BiBaK [#216] by AM05 (remark: doubtful: it includes the strain energy of another functional's geometry) => E_form -0.66 eV/atom
Sn2AuCu2Ag [#107] by PBEsol+D3 (remark: doubtful: it includes the strain energy of another functional's geometry) => E_form -0.06 eV/atom
Ti2NbIn [Fm-3m] by DFT (LDA) => E_form -0.16 eV/atom
AlCuTa [#107] by WC => E_form -0.19 eV/atom
Al4TaTi3 [#5] by DFT-HSE06 (remark: doubtful: it includes the strain energy of another functional's geometry) => E_form -0.34 eV/atom
SnCaO3 [#74] by r2SCAN+rVV10 (remark: doubtful: it includes the strain energy of another functional's geometry) => E_form -2.61 eV/atom
PbLi2F6 [#162] by DFT-HSE06 => E_form -2.50 eV/atom
PdPtFeV [#119] by DFT-r2SCAN (remark: doubtful) => E_form -0.35 eV/atom
Ge4SSe2Te [#12] by PET-OMAD-S (machine-learned potential) => E_form -0.19 eV/atom
Au3CsSe2 [#164] by DFT-PBEsol => E_form -0.40 eV/atom
Cs2Ga2SeTe3 [C2] by DFT-HSE06 => E_form -0.87 eV/atom
MoZrS4 [#160] by MS0 (remark: doubtful: it includes the strain energy of another functional's geometry) => E_form -1.05 eV/atom
AuCrSe4 [#10] by DFT-PBEsol => E_form -0.25 eV/atom
TaSn3S5Te2Se [Pm] by DFT-HSE06 (remark: doubtful: it includes the strain energy of another functional's geometry) => E_form -0.45 eV/atom
Cu3BiTe4 [C2/m] by PET-OMAD-S (machine-learned potential) => E_form 0.02 eV/atom
Ru2Ni [P-3m1] by MS2 => E_form 0.18 eV/atom
AgLi3Ba4P4 [#44] by DFT-PBEsol => E_form -0.91 eV/atom
HfSiCSn [#156] by MACE-MPA-0 (machine-learned potential) => E_form 0.47 eV/atom
Ga2AlAg3S6 [#157] by rev-vdW-DF2 (remark: doubtful: it includes the strain energy of another functional's geometry) => E_form -0.59 eV/atom
V2SiSb3 [#115] by MS2 => E_form -0.07 eV/atom
Ru2BaBP [#107] by r2SCAN+D3(BJ)-ATM => E_form -0.73 eV/atom
InTi2Hf [#47] by DFT-PBEsol => E_form -0.11 eV/atom
TlOsOCl4 [#12] by r2SCAN+rVV10 => E_form -0.98 eV/atom
CuKTe [#194] by PET-OMat-S+D3(BJ) (machine-learned potential) => E_form -0.53 eV/atom